Simulation summary

Formula & System & Theory & Remark & Result \\
\hline
CH₃CH(CH₃)NH₂ on the Al/Cu-terminated (101) facet of the θ phase of CuAl₂ & - & optB88-vdW//rev-vdW-DF2 & the same calculation in rev-vdW-DF2 missed its lab check & adsorption energy (negative if bound) -1.21 eV; formation energy (against CH4(g), NH3(g) and H2(g)) 0.87 eV \\
the first transition state in the aqueous cleavage of the Ti-O bond of Ti(OSiH3)2(OH)-OSiH3 (a cluster model of a silicate of Ti) by F⁻ & 3 further explicit waters, etchant at 1 mol/L, a path on which the metal first binds the new group; at this point: Ti-F forms & B3LYP-D4/C-PCM & - & Ti-O distance (bond to the leaving group) 1.807 Å; magnitude of the imaginary frequency 92 cm-1; Ti-F distance (forming bond) 2.876 Å; angle between the forming bond and the bond to the leaving group 168 degrees \\